Calculated properties

Within RPA@r2SCAN, tetragonal In$_2$RhIr in P4/mmm, No. 123 is found to have an alloy formation enthalpy from the Pm-3m parent compounds RhIn and IrIn of 5.646 meV/atom. Within DFT-r2SCAN, monoclinic IrSbP in P2$_1$/c, No. 14 (+1.5% (001) biaxial strain) (remark: doubtful) is found to have a total (electronic + ionic) dielectric constant of 26.